α-cristobalite SiO2(101) with 4.9 single silanols per nm², reaction O-H* + Co(acac)2 → O-Co(acac)* + Hacac (first ligand exchange), 1.63 nm² cell
functional: RPBE//r2SCAN+rVV10
remark: not checked against measurements
ΔE_des of the gaseous product: -0.27 eV

β-Si3N4 (0001) slab with 6.0 surface NH2 and 6.0 surface NH per square nanometer, etch step (*N)2(*NH)SiF + HF(g) + H2O(g) → (*N)(*NH)SiF2 + *NH + H2O(g) (HF breaking the Si-N back bond (to *N), with H2O as the proton's relay), periodic surface cell, 1.50 nm² in area
functional: r2SCAN+rVV10
remark: not checked against measurements; a better way to the gas may need less
energy change on desorption of the gaseous product: 0.48 eV